DFT results

c-BN, O replacing N neighboring S replacing N, charge 0, Cs symmetry by HSE06 at r²SCAN's lattice → mean distance from O to 2 B neighbours (for the defect's O) 1.459 Å